DFT results

Calculations on an N dangling bond (backed by three Si) near the interface of Si3N4 on Si(111) (5.1 Å into the amorphous Si3N4 from interface 1) with HISS (remark: one site in one model; shallow levels aren't counted) yield a single stable charge state over the full range of EF in the Si gap of -1 e.
With r2SCAN, we obtain for a Si dangling bond (backed by three O) with added S near the interface of SiO2 on Si(001) (3.1 Å into the amorphous SiO2 from interface 1) (remark: one site in one model; shallow levels aren't counted; a lower structure may be missing) a single stable charge state over the full range of EF in the Si gap of -1 e.
Calculations on V_O near the HfO2/Si(001) interface (5.2 Å into the amorphous HfO2 from interface 2, the lower (001) face of Si against HfO2, at a site bonded to 3 Hf) with HSE06 (remark: one site in one model; shallow levels aren't counted; the defect moves or rebonds away from this site; a nearby site is lower; a lower structure may be missing) yield a single stable charge state over the full range of EF in the Si gap of 2 e.
With HISS, we obtain for N substituting for the Si atom at a dangling-bond site (three Si back bonds) near the Al2O3/Si(001) interface (0.6 Å into the Si from interface 2, the lower (001) face of Si against Al2O3) (remark: one site in one model; shallow levels aren't counted) a single stable charge state over the full range of EF in the Si gap of 0.00 e.
Calculations on a regular Si-Si bond near the interface of Si4O5N2 on Si(001) (1.0 Å into the Si from interface 1, at a site bonded to 1 O + 3 Si) with HISS (remark: one site in one model; shallow levels aren't counted) yield a single stable charge state over the full range of EF in the Si gap of 0.00 e.
Calculations on O_i near the interfaces of HfO2 with a SiO2 interlayer on Si(001) (6.5 Å into the Si from interface 1, the upper (001) face of Si against SiO2, bonded to 2 Si at charge 0) with HISS (remark: one site in one model; shallow levels aren't counted) yield a single stable charge state over the full range of EF in the Si gap of 0.00 e.